DFT results

Compound, Method, Remark, Valence band offset (film relative to the substrate) [eV], Conduction band offset (film relative to the substrate) [eV]
rhombohedral ZnTiO3(10-14) deposited on cubic InP(110), r2SCAN+rVV10 with HSE06 band edges, -, -2.36, 1.01
"cubic ZnS(110) deposited on tetragonal Ga2AsP(100) [zincblende (110)], lattice match 3", HSE06, this method missed its lab check, -1.48, 0.16
tetragonal SrWO4(001) deposited on tetragonal HfO2(001), r2SCAN+rVV10 with HSE06 band edges, -, -0.53, -0.89
Pnma LaScO3(100) on I-42d CuInS2(110), r2SCAN+rVV10 with HSE06 band edges, -, -1.89, 2.76